## the Si-terminated fluorite NiSi2(111) / about 10 Å of melt-quenched TiN / Si-terminated fluorite NiSi2(111) junction, the lowest in energy of 3 small samples, listed from the bottom up, close-packed rows parallel, the two leads twinned
PBEsol + Landauer transport results
remark: the same calculation in r2SCAN missed its lab check on sharp joins of pure metals; a learned potential made the glass
specific resistance: 7.53 fΩ m²
average electron reflection coefficient: 82.4 %
G/A (Landauer): 0.1095 ×10¹⁵ S/m²

## α-quartz silica (P3₂21, trigonal), C atom occupying a Si lattice site paired with an O vacancy, charge -1, spin 1/2, about C1 symmetry, nucleus: Si with 5 O at 1.64 to 1.88 Å, 2.79 Å from the atom with the most spin
HSE06 hybrid DFT results
site spin magnetisation (Voronoi-cell integration): 0.017 electrons
net s-electron spin within the atom's projector augmented-wave sphere: 0.008 electrons
PAW-sphere p spin population of the atom: 0.009 electrons
atomic d spin population ρd (PAW sphere): 0.002 electrons

## Ru(0001), with a quarter layer of O in hcp hollows (2×2), C atom (bonded to 2 H and 2 C; one of 2 alike) of intact adsorbed (benzene)(1,3-cyclohexadiene)ruthenium, coverage 0.99 per nm²
PBEsol ΔSCF on r2SCAN+rVV10 geometries results
remark: not checked against measurements; the hole is probably overscreened in this small cell
core-level C 1s binding-energy shift (relative to C bonded to 2 H and 2 C in gaseous Ru(C6H6)(chd), after adding the adsorbate-free surface's work function): -0.24 eV

## bare (100) face of TiN, reaction Ru(dmbd)(CO)3 → RuC9H10O3* (in which its C bonds to the surface's N; Ru(dmbd)(CO)3 = tricarbonyl(2,3-dimethylbutadiene)ruthenium), simulation cell cross-section 1.16 nm²
r2SCAN+rVV10 results
C–N separation at the saddle point for the bond that forms: 1.77 angstrom
lower bound for the imaginary normal-mode frequency of the first-order saddle point: 409 cm-1

## H/Si(001)-(2×1) surface, reaction GeH3SiH3(g) + H* → GeH3* + SiH4(g) (exchange with a surface group; the molecule's Ge atom gives one of its own H atoms to the leaving group, and takes the surface's) at a surface Ge atom next to Ge, slab area 2.36 nm² per cell
r2SCAN+rVV10 results
remark: its k-points omit Γ, so the gap may be too wide
position of the slab's highest filled level on the vacuum scale prior to the reaction step: -5.38 eV
lowest unoccupied eigenvalue of the slab prior to the step (E_vac = 0): -3.39 eV
ε_HOMO of the product slab relative to the vacuum level after removal of any volatile product: -5.37 eV
position of the reacted slab's lowest empty electronic state relative to E_vac after release of any product gas: -3.38 eV

## Ti at the Σ5 (001) twist grain boundary in fcc Cu, substituting on the most compressed Cu site, one solute atom per 0.64 nm²
r2SCAN meta-GGA results
remark: this method missed its lab check
segregation energy relative to a substitutional site in bulk Cu (negative = favorable segregation): 0.04 eV

## In-Zn-O in the amorphous phase (In:Zn at. ratio 2:1), In atom (bonded to 6 O at 2.12 to 2.39 Å), defect-free, melt-quenched sample 1
r2SCAN meta-GGA results
remark: such values missed their lab check, which had only other elements; a learned potential made the glass
nuclear quadrupole interaction constant C_Q(¹¹⁵In): -166 MHz
quadrupolar asymmetry: 0.76

## gas-phase reaction AlH3 → AlH2 + H
a collision-limit estimate on PBE0-D3(BJ) with Lindemann falloff results
remark: not checked against measurements
log10 of the upper limit to the rate constant in s⁻¹ at 300 °C in 100 Pa of N₂: -18.6

## β-silicon nitride, Y atom occupying a Si lattice site, charge 0, spin 1/2, about Cs symmetry, nucleus: Si with 4 N at 1.70 to 1.73 Å, 1.73 Å from the atom with the most spin
HSE06 hybrid DFT results
site spin magnetisation (Voronoi-cell integration): 0.005 electrons
net s-electron spin within the atom's projector augmented-wave sphere: -0.003 electrons
PAW-sphere p spin population of the atom: -0.006 electrons
atomic d spin population ρd (PAW sphere): 0.008 electrons

## amorphous InGaZnO4 with 6.9 OH per nm², surface O atom (bonded to 2 H and In; donating an H bond to O; 0.2 Å above the adsorbate-free surface's top heavy atom) beside intact adsorbed SiHCl3, coverage 0.86 per nm²
r2SCAN ΔSCF on r2SCAN+rVV10 geometries results
remark: its lab check passed, but had no case like this; one small patch, and a learned potential made the glass; the surface is metastable, as it has a lower form; at best metastable, as a reacted form is lower; a bond of the surface opens
O 1s XPS binding energy referred to the vacuum level of the surface before adsorption and calibrated to a single measured peak: 538.60 eV
O 1s relative binding energy (substrate line set to zero): 4.06 eV
initial-state O 1s chemical shift referenced to the substrate signal: 2.10 eV
final-state relaxation term in BE(O 1s) − BE(substrate O 1s): 1.96 eV

## coherently strained Pt on W(110)
DFT (PBEsol) results
remark: the same calculation in r2SCAN+rVV10 missed its lab check on wetting; the program warned about an electronic state
average energy per atom to desorb the whole first monolayer as free atoms: 7.44 eV

## gaseous Rh(CO)(PH3)⁺, cation of: carbonyl(phosphine)rhodium
ωB97M-V//ωB97X-D3(BJ) results
remark: a ground state's spin is unsure
2S+1 (ground state): 1

## amorphous In-Zn oxide (In:Zn = 1:2), O atom (bonded to 1 In and 3 Zn; 3.33 Å from the defect) at an O vacancy holding one H (charge +1; as H on metal; the missing O was bonded to 3 In and 1 Zn; nearest metals Zn at 2.1 Å, In at 2.1 Å, In at 2.6 Å, In at 3.1 Å and In at 3.2 Å)
HSE06 on r2SCAN geometries results
remark: such values missed their lab check; a learned potential made the glass
¹⁷O quadrupole coupling C_Q (eQV_zz/h): -2.34 MHz

## TiSi2 (Cmcm), jump of one host Si atom into a neighboring Si vacancy, 3.13 Å jump with fractional vector 0.5, -0.19, 0, from the 4c Si site whose nearest neighbor is Si at 2.38 Å to the 4c Si site whose nearest neighbor is Si at 2.51 Å
r2SCAN + a wind-force scattering model results
remark: this method missed its lab check; the scattering model may not suit this case; its sign is often wrong in transition metals
electromigration wind-force coefficient K, Z*_wind × ρ, with j parallel to the jump vector (negative = force in the direction of electron flow): -108 μΩ-cm
product of wind effective charge and resistivity, K = ρZ*_wind, current along the a axis (negative if the atom is pushed with the electrons): -101 μΩ-cm
electron-wind coefficient K = Z*_wind ρ for current along b (negative for a push along the electron flow): -112 μΩ-cm

## gas-phase dissociative electron attachment e⁻ + In(NEtMe)2 → In(NEtMe) + NEtMe⁻
ωB97M-V//ωB97X-D3(BJ) results
remark: not checked against measurements
thermodynamic threshold energy at 0 K: 0.06 eV

## organosilicate glass (SiCOH) with CH2 as a quarter of its bridges (modelled as Si32C16O48H32), reaction Si-C + HF → Si-F + H-C of one molecule with one Si-C bond, at one 1.85 Å bond picked as typical, with the attacked Si bonded to 2 O and 2 C, and the leaving C to 2 H and 2 Si at angles of 105°, 109° and 118° to the bond
rev-vdW-DF2 on r2SCAN+rVV10 geometries results
remark: the same calculation in r2SCAN+rVV10 missed its lab check on reaction energies; the glass is a bond-switching model
reaction energy ΔE referenced to the isolated molecule and the bare glass, negative if favorable: -0.63 eV

## interstitial C near the interface of SiO₂ with the polar 4H-SiC faces, (0001) and (000-1), 4.5 Å into the amorphous SiO2 from interface 2, the C face, (000-1), of 4H-SiC against SiO2, bonded to 1 O + 1 Si at charge +2, bonded to 1 O + 2 Si at charge -2, Fermi level at the VBM of 4H-SiC, against graphite
HSE06 hybrid DFT results
remark: one site in one model; includes a wider rearrangement of the stack; not converged with the cell's size; not checked against measurements
formation energy of the defect with charge q = -2: 11.20 eV

## junction of face-centered cubic iridium (111) with NiAl(110) in the CsCl structure, bottom-up layer order, 13:7 surface-cell ratio, up to 1.4% applied strain, close-packed rows parallel
RPBE results
remark: the same calculation in r2SCAN missed its lab check; an idealized interface
Wad of the Ir/NiAl interface with Ir below: 3.54 J/m²

## gallium nitride, Ba atom occupying a Ga lattice site, q = -1, without phonon-carrier scattering, orientational average
r2SCAN + T-matrix and Boltzmann transport results
remark: this method missed its lab check on dopants that give free carriers; the defect's scattering is probably a little low; rough, as it's largely extrapolated to long waves
lattice thermal conductivity (LTC) with 1 × 10^21 defects/cm^3 at T = 300 K: 24.2 W m-1 K-1

## iridium (Fm3̄m, cubic), Ge_Ir at the (111) intrinsic stacking fault
PBEsol on r2SCAN geometries results
remark: not checked against measurements
segregation energy at the site closest to the fault plane (negative = bound): -0.260 eV

## strontium and tungsten co-doped tetragonal-phase ZrO₂ (P42/nmc), at 3.12% and 3.12% of cation sites, respectively, fully relaxed Zr₃₀SrWO₆₄ supercell, one special quasi-random structure
DFT (PBEsol) results
remark: the same calculation in r2SCAN+rVV10 missed its lab check; functionals disagree widely
one third of the trace of the static dielectric tensor at fixed strain: 47.9
smallest principal static relative permittivity, strain-clamped: 22.4
intermediate principal value of the clamped static dielectric tensor: 57.3
maximum principal value of the clamped static dielectric tensor (constant strain): 64.0

## gaseous ZrClI, name: chloroiodozirconium
CCSD(T)//ωB97X-D3(BJ) results
remark: not checked against measurements; probably a little low, as the bonds to iodine come out too short
vertical electron affinity: 1.51 eV

## gas-phase dissociation Ge(OEt)3⁻ → Ge(OEt)2⁻ + OEt
ωB97M-V//ωB97X-D3(BJ) results
remark: not checked against measurements; a structure keeps a stray imaginary mode
dissociation energy at 0 K: 3.83 eV

## free-standing ZrO₂ slab (parent phase: monoclinic P21/c, orientation: (001), cation layers: 6), top and bottom surfaces each with 1 × (3 O exchanged for 2 N) per 27 Å² cell
HSE06 on r2SCAN+rVV10 geometries results
remark: this method missed its lab check; the k-mesh can miss a band edge
ionisation energy I from bulk Ev (mean of top and bottom faces): 8.62 eV

## Si(111) covered with adsorbed hydrogen, reaction BCl3(g) + H* → BCl2* + HCl(g) (exchange with a surface group; the two bonds swap partners) at a surface Si atom, slab area 1.15 nm² per cell
r2SCAN+rVV10 results
remark: its k-points omit Γ, so the gap may be too wide
position of the slab's highest filled level on the vacuum scale prior to the reaction step: -5.00 eV
lowest unoccupied eigenvalue of the slab prior to the step (E_vac = 0): -3.74 eV
ε_HOMO of the product slab relative to the vacuum level after removal of any volatile product: -5.11 eV

## rutile (titanium dioxide), vanadium atom occupying a Ti lattice site, Δμi = 0 for all elements, relative to the elemental phases
r2SCAN with HSE06 band edges results
remark: not checked against measurements
formation energy (EF = Eg/2): 1.88 eV
favoured charge state with the Fermi energy at the middle of the band gap: 1 e

## gas-phase dissociation RhH(OAc)2⁺ → RhH(OAc) + OAc⁺ (rearranged)
ωB97M-V//ωB97X-D3(BJ) results
remark: not checked against measurements
dissociation energy at 0 K: 2.75 eV

## CO adsorbed on CsCl-type RuSi(110) with Ru/Si termination
detailed balance with unit sticking on RPBE//rev-vdW-DF2 results
remark: the same calculation in rev-vdW-DF2 missed its lab check on binding energies
log10 of the desorption rate constant in s⁻¹ at 200 °C: 1.6
log10 of the desorption rate constant in s⁻¹ at 300 °C: 4.1
log10 of the desorption rate constant in s⁻¹ at 400 °C: 5.7

## shorted SrRuO₃(001)/PbTiO₃(001)/SrRuO₃(001) MFM stack (tetragonal P4mm ferroelectric, SrO electrode termination), 17 cation planes thick, ending in TiO2, cubic perovskite SrRuO3 strained to fit the film, abrupt single-domain model, with Zr in place of all the outermost cations at its top interface, polarized toward the top interface
LDA on r2SCAN+rVV10 geometries results
remark: the same calculation in HSE06 missed its lab check; sensitive to spin; a band edge is near the Fermi level in r2SCAN+rVV10, so carriers may spill into the film
electron barrier height for polarization directed away from the interface: 1.33 eV
Schottky barrier for electrons ΦBn (P toward the contact): -0.07 eV
depth of the valence-band maximum below the electrode Fermi level (P away from the interface): 0.24 eV
hole barrier height for polarization directed toward the interface: 1.64 eV

## CoCp2 adsorbed on hydroxylated α-Al2O3(0001), with 15.3 bridging OH per nm², associative (non-dissociative) adsorption at 0.73 nm⁻²
r2SCAN+rVV10 results
distortion energy of the surface on adsorption: 0.02 eV
adsorbate strain energy (distortion/interaction analysis): 0.02 eV
interaction energy between the deformed adsorbate and the deformed surface: -0.79 eV
non-local van der Waals contribution to the adsorption energy: -0.42 eV

## L10 TiAl(111) with one adsorbed C atom per cell, lateral cell area of 111 Å²
PBEsol + Boltzmann transport results
remark: the same calculation in r2SCAN missed its lab check on pure metals
diffuse scattering fraction 1 - p (0 for specular scattering): 0.923
(ρ_film − ρ0)·t/2 for a thick film with two identical surfaces, averaged over current directions: 16.40 μΩ cm nm
excess resistivity × film thickness per surface, thick-film limit, for current flow along [11̄0]: 12.65 μΩ cm nm
excess resistivity × film thickness per surface, thick-film limit, for current flow along [112̄]: 20.15 μΩ cm nm
diffuse surface scattering cross section per defect: 8.8 Å²
Δ(ρt)/nd with nd in nm⁻² (clean surface as reference): 1.55 μΩ cm nm

## NH₃ on Cp-precovered Mo(110) (1.7 Cp/nm²), cell cross-section 1.75 nm^2
r2SCAN+rVV10//rev-vdW-DF2 results
remark: the same calculation in rev-vdW-DF2 missed its lab check on clean surfaces
adsorbate binding energy (negative = attractive): -0.99 eV